Computed values

When a polar o-phase (Pca21) HfO$_2$ (001) film with 6 layers of metal ions and vacuum on both sides (polar axis c, 1×2 cell, with 2 × (OH⁻ added on the positive face and H⁺ added on the negative face), doped with 1 Ce for Hf per 52 Å² cell, dopants in the middle layers) is calculated with r²SCAN on r²SCAN+rVV10 geometries (remark: not checked against measurements; includes a lasting rearrangement of the host), the solution energy (taking up fluorite CeO2 and giving off monoclinic HfO2) is 0.498 eV per Ce.